Simulation summary

AgSbO2 (#28) by rev-vdW-DF2 -> electron effective mass 0.34 m_e
Pb2ScBiO6 (#225) by vdW-DF3-opt1 -> volume 14.2 Å³/atom
Cr3C (Pnma) by PBEsol -> formation energy -0.16 eV/atom
TaPt3Se8 (#12), ε = +1.6% along [001], all other strain components zero by rMS-RPBEl -> density of states within about 0.4 eV of the Fermi level 0.275 states/eV per atom